DFT results

OsTi3 (space group Immm) / HSEsol / cell volume per atom 15 A^3/atom
Pd2MgCaSi2 (space group P-3m1) / r2SCAN meta-GGA / E_form -0.7 eV per atom
SnV4N2Se (space group P-6m2) / DFT (PBEsol) / theoretical VBM–CBM gap 0.0 eV
YO (space group P63/mmc) / LAK / cell volume per atom 15 A^3/atom
SnMnSr2O6 (space group I4/m) / PBEsol+SOC / largest atomic spin magnetic moment 2.673 Bohr magnetons / largest single-atom μ_orb (magnitude) 0.029 Bohr magnetons
Cd6S5Se (space group P3m1) / Stillinger-Weber (force field) / bulk modulus K 60 GPa
Ga3Rh6ZrHf2 (space group Immm) / r2SCAN meta-GGA / cell volume per atom 15 A^3/atom
SnPtSe4 (space group Imma) / GW (G₀W₀@r²SCAN) / theoretical direct gap Eg,dir 1.083 eV
Al3B2P5 (space group Imm2) / DFT (PBEsol) / cell volume per atom 16 A^3/atom
Ba4SSe3 (space group Cmmm), +2.4% biaxial strain in the (100) plane, other dimensions held / B1WC / theoretical direct gap Eg,dir 2.953 eV
CaCd2ZnSe4 (space group R3m) / PET-MAD-S 1.6 (machine-learned potential) / cell volume per atom 29 A^3/atom
PtCo2Ni (space group P4/mmm) / DFT-LDA / net spin moment 1.1 μB/atom
Cs3SO4H (space group P-43m) / DFT (PBEsol) / cell volume per atom 23 A^3/atom
Be4CdS2Se3 (space group Imm2) / DFT (PBEsol) / theoretical direct gap Eg,dir 2.047 eV
Al4Co5Ge (space group P4/mmm), under uniaxial strain of +1% in the [001] direction, other dimensions fixed / DFT-LDA / DOS within ~0.2 eV of EF 0.626 states/eV per atom / degree of spin polarisation around EF 14.73 % / largest atomic spin magnetic moment 0.450 Bohr magnetons
Al2SrS4 (space group I422), biaxial ε∥ = +1.6%, (110) plane / PBEsol+D3(BJ) / elastic strain energy 3.760 meV atom⁻¹ / average of the two in-plane principal stresses (tension taken as positive) 1.669 GPa